Calculated properties

polar orthorhombic ZrO2 (space group Pca2_1) with compensating V_O on 1.56% of O sites and Al on 6.25% of cation sites, the dopants filling adjacent cation planes normal to the b axis in turn, at zero stress, Zr30Al2O63 supercell without domain walls, tensor axes: 1 long axis, 3 along P (P = 0 in fluorite) / HSE06 (remark: not checked against measurements) / elastic constant C44: 76 GPa / elastic constant C55: 48 GPa / elastic constant C66: 93 GPa
fully passivated Si(100)-2×1 with one NH2 on each dimer atom along one side of the row and one H on each along the other, band of the Hf-Cl stretch of Cl bonded to Hf (mixed with the motion of the slab's own bonds; the higher in wavenumber of 2 such; one mode per cell) at the reacting site after the step N-H* + HfCl4 → N-HfCl3* + HCl, 1.2 nm² per periodic cell / rev-vdW-DF2 (remark: the product may have lower forms; less sure, as it couples to atoms that were held) / harmonic wavenumber: 373 cm-1
a-In-Ga-O (cation ratio In:Ga = 3:1), In atom (neighbours O at 2.07, 2.09, 2.11, 2.13 and 2.36 Å; nearest metal In at 3.26 Å; 1.96 Å from the defect) at an O vacancy holding one H (charge 0; as H on metal; the missing O was bonded to 4 In; nearest metals In at 1.9 Å, In at 2.0 Å, In at 2.4 Å, In at 3.8 Å and In at 3.8 Å) / HSE06 on r2SCAN geometries (remark: a learned potential made the glass; it may ionize in a larger cell; this form is never the stable one in HSE06) / net s spin on the atom (in its PAW sphere): 0.018 electrons / net p spin on the atom (in its PAW sphere): 0.014 electrons / net d spin on the atom (in its PAW sphere): 0.007 electrons
magnesium aluminate spinel, As on the Mg site, optimal growth conditions for doping, As at 0 eV and Mg at -4.07 eV on a chemical-potential scale where the pure elements are 0 / r2SCAN with HSE06 band edges (remark: an unsure finite-size correction; not checked against measurements) / formation energy with Fermi level at valence band top (charge +3): -6.49 eV
the gas-phase dissociative electron attachment e⁻ + PMe2(NCO) → PMe2⁻ + NCO / CCSD(T)//ωB97X-D3(BJ) (remark: not checked against measurements) / thermochemical threshold energy at 0 K: 3.26 eV
the gas-phase reaction BH2N(CH3)2 → CH3NCH2 + BH3 / ωB97M(2)//PBE0-D3(BJ) (remark: not checked against measurements) / reaction enthalpy at 298 K: 261.7 kJ/mol
H-terminated Si0.5Ge0.5(100)-(2×1) (one H per dimer atom) after addition of 2.4 HF per nm², recoil ejection of SiF3 from the surface, SiF3 with 1 Si-Ge bond to the surface given 4.088 eV of translational energy straight out along the normal, its Si starting 1.01 Å under the highest atom, single run in a 1.22 nm² cell at 0 K / r2SCAN molecular dynamics / rise of the SiF3 (at 17.8 fs): 0.53 Å / rise of the SiF3 (at 37.3 fs): 1.03 Å / rise of the SiF3 (at 59.8 fs): 1.51 Å / rise of the SiF3 (at 89.8 fs): 2.00 Å / rise of the SiF3 (at 131.8 fs): 2.50 Å
the Si vacancy on Si-terminated MnP-type RhSi(011), ideal cut, lowest-energy termination / r2SCAN + transition-state theory with r2SCAN vibrations (remark: this method missed its lab check on pure metals' adatoms) / log10 of the defect's own diffusion coefficient in cm²/s at 300 °C (along [100]): -22.0 / log10 of the surface mass-transport diffusivity δD in cm³/s at 100 °C (along [100], stoichiometric crystal): -58.4 / log10 of the surface mass-transport diffusivity δD in cm³/s at 300 °C (along [100], stoichiometric crystal): -40.7 / log10 of the surface mass-transport diffusivity δD in cm³/s at 400 °C (along [100], stoichiometric crystal): -35.8
amorphous In-Zn oxide (In:Zn = 1:3), O atom (neighbours Zn at 1.96 Å (which has 4 O), Zn at 1.99 Å (5 O), Zn at 2.00 Å (4 O), In at 2.34 Å (6 O); 3.44 Å from the defect) at an O vacancy (charge +1; the missing O was bonded to 2 In and 2 Zn; nearest metals Zn at 1.8 Å, Zn at 2.3 Å, In at 2.4 Å, In at 2.6 Å and Zn at 2.8 Å) / HSE06 on r2SCAN geometries (remark: not checked against measurements; a learned potential made the glass; it may ionize in a larger cell; this form is never the stable one in HSE06) / isotropic ¹⁷O hyperfine coupling: -48.0 MHz / principal ¹⁷O hyperfine value (smallest in size): -39.7 MHz / principal ¹⁷O hyperfine value (middle in size): -39.9 MHz / principal ¹⁷O hyperfine value (largest in size): -64.3 MHz
reaction Rh(C2H4)(acac)* → Rh(acac)* + C2H4* on Rh(111), acac: acetylacetonate / RPBE//rev-vdW-DF2 (remark: the saddle has no imaginary mode on a rigid slab) / activation barrier from the adsorbed reactant: 0.13 eV
a-Al2O3/(-201) β-Ga2O3 heterostructure, O atom (bonded to 4 Al at 1.78 to 2.10 Å; 3.2 Å into the amorphous Al2O3 from the interface) in a stack / HSE06 (remark: one small model of the interface; the glass has partly ordered) / intrinsic-atomic-orbital (IAO) charge of O (ground state): -0.87 e
single W adatom on Nb(1 ML, pseudomorphic)/Ta(110) / PBEsol (remark: not checked against measurements; the added element's arrangement is assumed) / hopping diffusion barrier in the easiest direction: 0.584 eV